Simulation summary

Ba2CuAu6Ga [R-3m]
functional: r2SCAN
formation energy per atom: -0.53 eV per atom

WNi₂RhPt [P2₁/m]
functional: r2SCAN
formation energy per atom: -0.14 eV per atom

K₃Na₂TcO₆ [C2/m]
functional: r2SCAN
formation energy per atom: -1.70 eV per atom

Ir₃ZnAl₂ [P4/mmm]
functional: r2SCAN
formation energy per atom: -0.82 eV per atom

V3Ru3Ir2 [Pmmm]
functional: r2SCAN
formation energy per atom: -0.33 eV per atom

Ca2TiPd3As4 [P-4m2]
functional: r2SCAN
formation energy per atom: -0.88 eV per atom

LaNi₂Ga [Pmma]
functional: r2SCAN
formation energy per atom: -0.51 eV per atom

VAu₅ [Cmmm]
functional: r2SCAN
formation energy per atom: -0.05 eV per atom

Ba₂Sb₂Te [I4/mmm]
functional: r²SCAN+rVV10
formation energy per atom: -1.32 eV per atom

CsLiThF₆ [P312]
functional: r2SCAN
formation energy per atom: -3.75 eV per atom

Ca₂Sn₃ [P4/mbm]
functional: r2SCAN
formation energy per atom: -0.58 eV per atom

SrRhZn₃ [P4/nmm]
functional: r2SCAN
formation energy per atom: -0.38 eV per atom